Simulation summary

Formula & System & Theory & Remark & Net spin on all the Cu atoms [electrons] & Net spin on all the Si atoms [electrons] \\
\hline
silicon-I & Cu at an interstitial site, charge state 0, total spin 1/2, approximate point group Td (-43m) & r2SCAN on HSE06 geometries & probably depends on the cell's size & 0.11 & 0.89 \\